TiNi2 (Fd-3m) | DFT-PBEsol | bulk modulus 205 GPa